Simulation summary

- InOF (indium oxyfluoride) (space group Fddd, #70): r2SCAN elastic shear modulus 64 GPa, modulus of elasticity 170 GPa